S-adsorbed Cu(100) (θ = 1.0 S/nm², initially adsorbate-free surface), A = 1.01 nm² per surface cell
functional: r2SCAN+rVV10
Bader charge state (average net charge) of newly added S attached to 4 Cu: -0.71 e
average S–Cu distance for added S with 4 bonded Cu neighbours: 2.261 Å

Ge(111), with one H on each top Ge atom, after replacing 2.4 H per nm² by Br, 1.25 nm² cell
functional: r2SCAN+rVV10
Bader charge state (average net charge) of newly added Br attached to 1 Ge: -0.48 e
average Br–Ge distance for added Br with 1 bonded Ge neighbours: 2.347 Å

bixbyite-structure Y2O3(111) slab, originally clean, partially S-exchanged (1.5 O per nm² replaced), A = 1.94 nm² per surface cell
functional: r2SCAN+rVV10
Bader charge state (average net charge) of newly added S attached to 3 Y: -1.38 e
average S–Y distance for added S with 3 bonded Y neighbours: 2.678 Å

initially bare GaAs(110), after adsorbing 26.6 O per nm², 1.35 nm² cell
functional: r2SCAN+rVV10
remark: a rebuilt layer, which a real surface needn't reach
mean Bader charge (added O bonded to 1 As and 1 Ga, with at least one of those over 0.6 Å above it): -1.26 e
mean O-As bond length (added O bonded to 1 As and 1 Ga, with at least one of those over 0.6 Å above it): 1.763 Å
mean O-Ga bond length (added O bonded to 1 As and 1 Ga, with at least one of those over 0.6 Å above it): 1.825 Å

originally adsorbate-free amorphous Al2O3 following an uptake of 0.9 HBr per nm², A = 1.11 nm² per surface cell
functional: r2SCAN+rVV10
remark: a rebuilt layer, which a real surface needn't reach; one patch of a glass that a learned potential made
Bader charge state (average net charge) of newly added H attached to 1 O: 0.62 e
average H–O distance for added H with 1 bonded O neighbours: 0.959 Å

I-adsorbed W(110) (θ = 4.7 I/nm², initially adsorbate-free surface), A = 0.85 nm² per surface cell
functional: r2SCAN+rVV10
Bader charge state (average net charge) of newly added I attached to 3 W: -0.43 e
average I–W distance for added I with 3 bonded W neighbours: 2.869 Å

Br-adsorbed Mo(100) (θ = 10.1 Br/nm², initially adsorbate-free surface), A = 0.79 nm² per surface cell
functional: r2SCAN+rVV10
remark: r2SCAN+rVV10's magnetism here may be an artefact
Bader charge state (average net charge) of newly added Br attached to 2 Mo: -0.50 e
average Br–Mo distance for added Br with 2 bonded Mo neighbours: 2.621 Å

initially adsorbate-free monoclinic ZrO2(001) (restructured, HBr uptake of 8.4 molecules nm⁻²), A = 1.07 nm² per surface cell
functional: r2SCAN+rVV10
remark: a rebuilt layer, which a real surface needn't reach
Bader charge state (average net charge) of newly added Br attached to 1 Zr: -0.61 e
average Br–Zr distance for added Br with 1 bonded Zr neighbours: 2.660 Å

O-adsorbed Ir(100) (θ = 0.9 O/nm², initially adsorbate-free surface), A = 1.18 nm² per surface cell
functional: r2SCAN+rVV10
Bader charge state (average net charge) of newly added O attached to 2 Ir: -0.78 e
average O–Ir distance for added O with 2 bonded Ir neighbours: 1.910 Å

H-saturated diamond(100)-(2×1) (one H per dimer atom) bearing 1.0 adsorbed HCl per nm², A = 1.01 nm² per surface cell
functional: r2SCAN+rVV10
remark: a rebuilt layer, which a real surface needn't reach
Bader charge state (average net charge) of newly added H attached to 1 C: 0.00 e
average H–C distance for added H with 1 bonded C neighbours: 1.073 Å

initially bare hexagonal La2O3(0001) after adsorption of 7.5 HBr per nm², A = 1.20 nm² per surface cell
functional: r2SCAN+rVV10
remark: a rebuilt layer, which a real surface needn't reach
Bader charge state (average net charge) of newly added Br attached to 3 La: -0.73 e
average Br–La distance for added Br with 3 bonded La neighbours: 3.171 Å

surface obtained from bare rutile GeO2(110) by removing 5.6 O per nm² and incorporating 2 F for every O lost, A = 1.07 nm² per surface cell
functional: r2SCAN+rVV10
remark: sensitive to the slab's thickness
Bader charge state (average net charge) of newly added F attached to 2 Ge: -0.71 e
average F–Ge distance for added F with 2 bonded Ge neighbours: 1.913 Å

SrO-terminated tetragonal SrTiO3 (001), originally clean, after adsorbing 2.5 HCl per square nanometre, A = 1.21 nm² per surface cell
functional: r2SCAN+rVV10
Bader charge state (average net charge) of newly added Cl attached to 2 Sr: -0.80 e
average Cl–Sr distance for added Cl with 2 bonded Sr neighbours: 2.949 Å

anatase TiO2(001) after O-to-Cl exchange of 5.5 O atoms/nm² (2 Cl per O removed), starting from the clean surface, A = 1.28 nm² per surface cell
functional: r2SCAN+rVV10
remark: a rebuilt layer, which a real surface needn't reach; the starting surface has a lower form
Bader charge state (average net charge) of newly added Cl attached to 1 Ti: -0.52 e
average Cl–Ti distance for added Cl with 1 bonded Ti neighbours: 2.192 Å

O-adsorbed Ag(111) (θ = 6.9 O/nm², initially adsorbate-free surface), A = 0.86 nm² per surface cell
functional: r2SCAN+rVV10
remark: a rebuilt layer, which a real surface needn't reach
average Bader charge of added O bonded to 4 Ag, at least one of which lies more than 0.6 Å above it: -0.99 e
average O-Ag bond length for added O bonded to 4 Ag (at least one of them more than 0.6 Å above the O): 2.166 Å

initially bare Si0.5Ge0.5(100)-p(2×2) with buckled dimers after adsorption of 13.1 H per nm², A = 1.23 nm² per surface cell
functional: r2SCAN+rVV10
remark: a rebuilt layer, which a real surface needn't reach; one random arrangement of the alloy
Bader charge state (average net charge) of newly added H attached to 1 Si: -0.68 e
average H–Si distance for added H with 1 bonded Si neighbours: 1.487 Å

I/Si(111), coverage 11.7 I nm⁻², adsorbed on the clean 2×2 adatom/rest-atom reconstruction, A = 1.53 nm² per surface cell
functional: r2SCAN+rVV10
remark: a rebuilt layer, which a real surface needn't reach
Bader charge state (average net charge) of newly added I attached to 1 Si: -0.47 e
average I–Si distance for added I with 1 bonded Si neighbours: 2.484 Å

restructured low-cristobalite SiO2(101) carrying NH2, after exchanging 1.2 NH2 nm⁻² for F, A = 1.63 nm² per surface cell
functional: r2SCAN+rVV10
remark: the surface is metastable, as it has a lower form
Bader charge state (average net charge) of newly added F attached to 1 Si: -0.87 e
average F–Si distance for added F with 1 bonded Si neighbours: 1.584 Å

initially bare Cu2O(111), after replacing 7.3 O per nm² by 2 Cl each, A = 1.24 nm² per surface cell
functional: r2SCAN+rVV10
remark: a rebuilt layer, which a real surface needn't reach
Bader charge state (average net charge) of newly added Cl attached to 3 Cu: -0.53 e
average Cl–Cu distance for added Cl with 3 bonded Cu neighbours: 2.274 Å

initially bare Nb(110), after adsorbing 6.5 Br per nm², 0.92 nm² cell
functional: r2SCAN+rVV10
Bader charge state (average net charge) of newly added Br attached to 3 Nb: -0.64 e
average Br–Nb distance for added Br with 3 bonded Nb neighbours: 2.720 Å

H/NbN(100) with 15.5 H atoms nm⁻² adsorbed on the originally clean surface, A = 0.78 nm² per surface cell
functional: r2SCAN+rVV10
remark: a rebuilt layer, which a real surface needn't reach
Bader charge state (average net charge) of newly added H attached to 1 N: 0.41 e
average H–N distance for added H with 1 bonded N neighbours: 1.019 Å

F-adsorbed Pd(111) (θ = 7.6 F/nm², initially adsorbate-free surface), A = 0.79 nm² per surface cell
functional: r2SCAN+rVV10
remark: a rebuilt layer, which a real surface needn't reach; its electronic state is in doubt; r2SCAN+rVV10's magnetism here may be an artefact
Bader charge state (average net charge) of newly added F attached to 3 Pd: -0.62 e
average F–Pd distance for added F with 3 bonded Pd neighbours: 2.202 Å

4H-SiC(000-1) slab whose top C atoms each carry one H, after adsorbing 6.1 O per nm², A = 0.98 nm² per surface cell
functional: r2SCAN+rVV10
remark: a rebuilt layer, which a real surface needn't reach; on the hexagonally stacked one of this polytype's two terraces; this coverage is unstable against its neighbours, or a lower structure was missed
average Bader charge on added O atoms bonded to 1 C and 1 Si: -1.40 e
average O–Si bond distance of added O atoms bonded to 1 C and 1 Si: 1.645 Å
mean oxygen–carbon bond length for newly added oxygen bonded to 1 carbon and 1 silicon: 1.436 Å